Computed values

MnFe$_{5}$Si$_{4}$ (R$\bar{3}$m), element: Fe | DFT-r2SCAN | ⁵⁷Fe Δδ$_{IS}$ (max − min over sites): 0.09 mm/s | ⁵⁷Fe Mössbauer quadrupole splitting ΔE$_{Q}$: 0.36 mm/s